a near-interface V_O at the cation-terminated In0.5Ga0.5As(001)/Al2O3 interface (5.8 Å into the amorphous Al2O3 from interface 1, the upper cation-terminated (001) face of In0.5Ga0.5As against Al2O3, total charge 0, reaction: the O vacancy + H2 → 2 H on its cations) was studied in r2SCAN + transition-state theory with a kT/h prefactor (remark: one path at one site in one model; the H2 is bound to the site; not checked against measurements), where its decadic logarithm of the ZPVE-corrected rate constant of the reverse reaction in s⁻¹ at 125 °C equals -11.8 and its decadic logarithm of the ZPVE-corrected rate constant of the reverse reaction in s⁻¹ at 400 °C equals -1.4. Within r2SCAN+rVV10 + transition-state theory with a kT/h prefactor, an N dangling bond (backed by two Si) near the interface of Si2N2O on Si(001) (3.2 Å into the amorphous Si2N2O from interface 2, total charge 0, reaction: N• + H2 → N-H + H) (remark: one path at one site in one model; only one step of a longer route, starting from an intermediate; not checked against measurements) is found to have a decadic logarithm of the ZPVE-corrected rate constant of the reverse reaction in s⁻¹ at 125 °C of 5.3 and a decadic logarithm of the ZPVE-corrected rate constant of the reverse reaction in s⁻¹ at 400 °C of 8.6. an O vacancy near the interface of SiO2 on the polar faces of 4H-SiC (3.1 Å into the amorphous SiO2 from interface 1, the Si face, (0001), of 4H-SiC against SiO2, total charge 0, reaction: Si-Si + a free H atom → Si• + H-Si, or a bridge of H) was studied in HSE06 + transition-state theory with a kT/h prefactor (remark: one path at one site in one model; not checked against measurements), where its decadic logarithm of the ZPVE-corrected rate constant of the reverse reaction in s⁻¹ at 125 °C equals -12.0 and its decadic logarithm of the ZPVE-corrected rate constant of the reverse reaction in s⁻¹ at 400 °C equals -1.6. Within HSE06 + transition-state theory with a kT/h prefactor, missing O atom near the interface of a HfO2 film on GaN(0001) (0.8 Å into the amorphous HfO2 from interface 1, the Ga face, (0001), of GaN against HfO2, total charge +1, reaction: H in the O vacancy → the vacancy + H on a nearby anion) (remark: one path at one site in one model; the products have a lower arrangement; not checked against measurements) is found to have a decadic logarithm of the ZPVE-corrected rate constant of the reverse reaction in s⁻¹ at 125 °C of 5.9 and a decadic logarithm of the ZPVE-corrected rate constant of the reverse reaction in s⁻¹ at 400 °C of 9.0. an O vacancy near the interface of SiO2 on the polar faces of Al0.25Ga0.75N (3.0 Å into the amorphous SiO2 from interface 1, the metal face, (0001), of Al0.25Ga0.75N against SiO2, total charge 0, reaction: Si-Si + H2O → Si-OH + H-Si) was studied in HSE06 + transition-state theory with a kT/h prefactor (remark: one path at one site in one model; may include a change elsewhere in the stack; more than one step, with one saddle converged; not checked against measurements), where its decadic logarithm of the ZPVE-corrected rate constant of the reverse reaction in s⁻¹ at 125 °C equals -21.4 and its decadic logarithm of the ZPVE-corrected rate constant of the reverse reaction in s⁻¹ at 400 °C equals -7.2. an O vacancy near the interface of Al2SiO5 on GaN(0001) (3.0 Å into the amorphous Al2SiO5 from interface 1, the Ga face, (0001), of GaN against Al2SiO5, total charge +1, reaction: H in the O vacancy → the vacancy + H on a nearby anion) was studied in r2SCAN + transition-state theory with a kT/h prefactor (remark: one path at one site in one model; the products have a lower arrangement; not checked against measurements), where its decadic logarithm of the ZPVE-corrected rate constant of the reverse reaction in s⁻¹ at 125 °C equals 4.7 and its decadic logarithm of the ZPVE-corrected rate constant of the reverse reaction in s⁻¹ at 400 °C equals 8.3. Within r2SCAN + transition-state theory with a kT/h prefactor, an O vacancy near the interface of monoclinic-phase HfO2(001) on an amorphous SiO2 layer (0.5 Å into the monoclinic HfO2 from interface 2, total charge +2, reaction: H in the O vacancy + H on a nearby anion → the vacancy + H2) (remark: one path at one site in one model; an end point may not be fully relaxed; more than one step, with one saddle converged; not checked against measurements) is found to have a decadic logarithm of the ZPVE-corrected rate constant of the reverse reaction in s⁻¹ at 125 °C of 0.4 and a decadic logarithm of the ZPVE-corrected rate constant of the reverse reaction in s⁻¹ at 400 °C of 5.8. Within RPBE + transition-state theory with a kT/h prefactor, an O dangling bond with a single Si backbond near the SiO2/Si-strained Si0.5Ge0.5(001) interface (5.3 Å into the amorphous SiO2 from interface 1, total charge 0, reaction: O-H + H′2 → O-H′ + HH′) (remark: one path at one site in one model; the products have a lower arrangement; the same calculation in HSE06 missed its lab check) is found to have a decadic logarithm of the ZPVE-corrected rate constant of the reverse reaction in s⁻¹ at 125 °C of -22.0 and a decadic logarithm of the ZPVE-corrected rate constant of the reverse reaction in s⁻¹ at 400 °C of -7.5.